formula & space group & system & theory & remark & result \\
\hline
gas-phase abstraction W((CH3)3CN)2(N(CH3)2)2 + OH → W((CH3)3CN)2(CH3NCH2)(N(CH3)2) + H2O & - & - & ωB97M-V//ωB97X-D3(BJ) & this method missed its lab check on transition metals' reaction enthalpies & enthalpy change of the reaction at 298 K -115.3 kJ mol⁻¹; free enthalpy of reaction ΔrG at 100 °C and 1 bar -124.3 kJ mol⁻¹; free enthalpy of reaction ΔrG at 200 °C and 1 bar -126.7 kJ mol⁻¹; free enthalpy of reaction ΔrG at 300 °C and 1 bar -129.3 kJ mol⁻¹; free enthalpy of reaction ΔrG at 400 °C and 1 bar -131.9 kJ mol⁻¹ \\
Nb4N3 & I4/mmm & chlorine trapped by the niobium vacancy, most stable of the nonequivalent Nb vacancy sites, Cl with 5 Nb and 8 N neighbors & DFT-r2SCAN & - & smallest ħω of the three localized Cl modes in a rigid host lattice 21 meV; energy quantum of the second-highest of the three localised chlorine vibrations with the host held fixed 40 meV; highest vibrational mode energy ħω of Cl (host atoms fixed) 40 meV \\
gaseous AsH3 & - & name: arsine & binary-encounter-Bethe (BEB) theory on Hartree-Fock orbitals with an ωB97M-V threshold & this method missed its lab check & maximum total EI cross section 5.26 Å² \\
ZrSi2 (zirconium disilicide) & Cmcm & random substitution of silicon by chlorine, 5.9 defects per 100 lattice sites, i.e. 9% of the Si sublattice, static lattice, directionally averaged & r2SCAN + Kubo-Greenwood on PBEsol geometries & - & ρ0 149 μΩ-cm; concentration-normalised residual resistivity of the defects 25 μΩ cm per % of sites \\